Calculated properties

[HISS] RuPdSi2 (Fm-3m), on the lattice of RuPdGa2: density of states within about 0.2 eV of the Fermi level = 0.667 states/eV per atom, mean Fermi velocity = 5.052 10⁵ m/s
[HSE06 hybrid DFT] MoRu3 (I4/mmm, no. 139): density of states within about 0.2 eV of the Fermi level = 0.659 states/eV per atom, mean Fermi velocity = 6.436 10⁵ m/s
[AM05] Au2CuSi (P4/mmm, no. 123): density of states within about 0.2 eV of the Fermi level = 0.295 states/eV per atom, mean Fermi velocity = 9.262 10⁵ m/s
[OFR2] ScTiPtGa (P4mm, no. 99): density of states within about 0.2 eV of the Fermi level = 0.839 states/eV per atom, mean Fermi velocity = 2.599 10⁵ m/s
[WC] YCo3B2 (P6/mmm, no. 191), on the lattice of ScCo3B2: density of states within about 0.2 eV of the Fermi level = 0.523 states/eV per atom, largest spin moment on one atom = 0.000 μB
[r2SCAN meta-GGA] FePd7 (Fm-3m, no. 225): density of states within about 0.2 eV of the Fermi level = 1.022 states/eV per atom, spin polarisation near the Fermi level = -59.25 %, largest spin moment on one atom = 3.635 μB
[DFT (PBEsol)] Al4PtNi (Cmmm): density of states within about 0.2 eV of the Fermi level = 0.370 states/eV per atom, shear modulus (Hill average) = 24.57 GPa, Young's modulus (Hill average) = 69.40 GPa, Poisson's ratio (Hill average) = 0.412, longitudinal speed of sound in a polycrystal = 4.810 km/s, transverse speed of sound in a polycrystal = 1.860 km/s
[OFR2] VTaCSe2 (P3m1, no. 156), +0.75% biaxial strain in the (11-20) plane: density of states within about 0.2 eV of the Fermi level = 0.236 states/eV per atom
[HSE06 hybrid DFT] TiMo2TaSi4 (Pmm2, no. 25), +1.5% uniaxial strain along [010]: density of states within about 0.2 eV of the Fermi level = 0.310 states/eV per atom, energy relative to the unstrained cell = 2.816 meV/atom, uniaxial stress, positive in tension = 4.078 GPa
[PBEsol+SOC] CuBi2CrO6 (C2/m): density of states within about 0.2 eV of the Fermi level = 0.515 states/eV per atom, largest spin moment on one atom = 1.937 μB, largest orbital moment on one atom, in size = 0.035 μB
[BEEF-vdW] SrHgSn (P63mc, no. 186), -1% uniaxial strain along [0001]: density of states within about 0.2 eV of the Fermi level = 0.194 states/eV per atom, energy relative to the unstrained cell = 0.296 meV/atom, uniaxial stress, positive in tension = -0.277 GPa
[optB88-vdW] 3R-niobium(IV) selenide: density of states within about 0.2 eV of the Fermi level = 1.000 states/eV per atom, mean Fermi velocity = 2.177 10⁵ m/s
[DFT (PBEsol)] YPdAu4 (R3m, no. 160) (remark: doubtful: the average over energy may be far from the value at the Fermi level itself, and can even change the other way): density of states within about 0.2 eV of the Fermi level = 0.476 states/eV per atom
[DFT-LDA] Sn3SSe3Te2 (P3m1, no. 156): density of states within about 0.2 eV of the Fermi level = 0.332 states/eV per atom
[r2SCAN+D3(BJ)] Cu2VS4 (P-42m, no. 111), +0.8% biaxial strain in the (001) plane: density of states within about 0.2 eV of the Fermi level = 0.772 states/eV per atom, energy relative to the unstrained cell = 1.003 meV/atom, mean in-plane stress, positive in tension = 0.843 GPa
[optB88-vdW] TaWCN (Pmn21): density of states within about 0.2 eV of the Fermi level = 0.279 states/eV per atom
[DFT (PBEsol)] Mo3Sn (Pm-3n), on the lattice of Mo3Al: density of states within about 0.2 eV of the Fermi level = 0.546 states/eV per atom
[HSEsol] MgCu (P4/mmm, no. 123), on the lattice of MgNi: density of states within about 0.2 eV of the Fermi level = 0.229 states/eV per atom, mean Fermi velocity = 13.89 10⁵ m/s
[optB88-vdW] La5Ag (P4/mmm), +3% biaxial strain in the (110) plane: density of states within about 0.2 eV of the Fermi level = 1.565 states/eV per atom, energy relative to the unstrained cell = 7.696 meV/atom, mean in-plane stress, positive in tension = 1.162 GPa
[HSE12s] Nb2AsP (R3m): density of states within about 0.2 eV of the Fermi level = 0.687 states/eV per atom, mean Fermi velocity = 5.228 10⁵ m/s
[r2SCAN-L] YAg2Zn2 (I4/mmm, no. 139), +2.4% biaxial strain in the (110) plane, other dimensions held: density of states within about 0.2 eV of the Fermi level = 0.545 states/eV per atom
[optB88-vdW] TiNbVW (F-43m), +0.75% biaxial strain in the (001) plane: density of states within about 0.2 eV of the Fermi level = 1.713 states/eV per atom, mean Fermi velocity = 3.734 10⁵ m/s, energy relative to the unstrained cell = 1.658 meV/atom, mean in-plane stress, positive in tension = 1.856 GPa
[r2SCAN meta-GGA] MgSi (P21/m, no. 11): density of states within about 0.2 eV of the Fermi level = 0.190 states/eV per atom, mean Fermi velocity = 7.162 10⁵ m/s, Drude plasma energy (mean over directions) = 3.900 eV, resistivity times mean free path, ρλ (mean over directions) = 26.54 10⁻¹⁶ Ω m²
[DFT (PBEsol)] Rh2PtInB (P4/mmm), on the lattice of Rh2NiInB (remark: doubtful: the average over energy may be far from the value at the Fermi level itself, and can even change the other way): density of states within about 0.2 eV of the Fermi level = 0.206 states/eV per atom
[DFT (PBEsol)] TiCu4Al3 (P4/mmm, no. 123): density of states within about 0.2 eV of the Fermi level = 0.331 states/eV per atom, shear modulus (Hill average) = 61.01 GPa, Young's modulus (Hill average) = 159.5 GPa, elastic constant C11 = 256.5 GPa, elastic constant C12 = 44.95 GPa, elastic constant C13 = 116.6 GPa
[DFT (PBEsol)] BaNbNiAs2 (I-4m2, no. 119): density of states within about 0.2 eV of the Fermi level = 0.797 states/eV per atom, shear modulus (Hill average) = 32.54 GPa, Young's modulus (Hill average) = 85.24 GPa, elastic constant C11 = 117.2 GPa, elastic constant C12 = 64.76 GPa, elastic constant C13 = 54.26 GPa
[HSE06 hybrid DFT] HfAg5 (P4/mmm, no. 123): density of states within about 0.2 eV of the Fermi level = 0.462 states/eV per atom
[HSE06 hybrid DFT] WV2TaC4 (R3m, no. 160): density of states within about 0.2 eV of the Fermi level = 0.281 states/eV per atom
[PBEsol+SOC] SnV3CGe3 (P3m1, no. 156), on the lattice of SnSi3CGe3: density of states within about 0.2 eV of the Fermi level = 1.027 states/eV per atom, largest spin moment on one atom = 1.150 μB, largest orbital moment on one atom, in size = 0.029 μB
[MS-B86bl] WAs2 (C2/m), -1% biaxial strain in the (001) plane: density of states within about 0.2 eV of the Fermi level = 0.351 states/eV per atom, energy relative to the unstrained cell = 3.438 meV/atom, mean in-plane stress, positive in tension = -3.273 GPa
[OFR2] InVSe2 (P-6m2, no. 187): density of states within about 0.2 eV of the Fermi level = 0.544 states/eV per atom, mean Fermi velocity = 3.473 10⁵ m/s
[DFT-LDA] TiAl7 (P2/m, no. 10) (remark: doubtful): density of states within about 0.2 eV of the Fermi level = 0.505 states/eV per atom